First-principles data

- ZnO:Bi (P6₃mc) with [Bi] = 5.9×10²⁰ cm⁻³ (1.39% of Zn sites), non-SOC calculation, ordered array of neutral impurities, host at its undoped r2SCAN lattice constants: TASK on r2SCAN geometries (remark: not checked against measurements) E_F relative to the CB edge 0.694 eV
- chlorine-doped 2H-MoS2 (P63/mmc) at a doping concentration of 2.3×10²¹ cm⁻³ (6.25% of S sites), bulk van der Waals crystal, ordered neutral dopants, lattice fixed at undoped-host r2SCAN+rVV10 values, 3m site, without spin-orbit coupling: HSE06 on r2SCAN+rVV10 geometries (remark: not checked against measurements; another form is close in energy, and other methods may prefer it) Fermi level position above the CBM (pristine host, same electron density, compensating jellium) 0.184 eV
- F-43m AlAs containing 6.8×10²⁰ cm⁻³ of Si_Al defects (3.12% of Al sites), non-SOC calculation, ordered array of neutral impurities, host at its undoped r2SCAN lattice constants: LAK on r2SCAN geometries (remark: not checked against measurements) Fermi level position above the CBM (pristine host, same electron density, compensating jellium) 0.300 eV
- heavily tellurium-doped BP (F-43m, 1.3×10²¹ dopant atoms/cm³ on 3.12% of the phosphorus sites), non-SOC calculation, ordered array of neutral impurities, host at its undoped r2SCAN lattice constants: HSE06 on r2SCAN geometries (remark: not checked against measurements) E_F relative to the CB edge 0.307 eV